Computed values

According to r2SCAN+rVV10, RuO4 adsorbed on a full inhibitor layer of acetic acid (bound by AcOH → C2H3O2* + ½ H2; 6.7 per nm²), less one molecule per cell, on clean copper (111) surface (simulation cell cross-section 1.48 nm²) (remark: the inhibitors move aside, over an unknown barrier) has a d(O_ads–Cu_surf), shortest of 1.93 Å, a precursor Ru height above the top non-hydrogen atom of the undisturbed layer of -1.1 Å and an adsorbate net charge from Bader analysis of -1.31 e.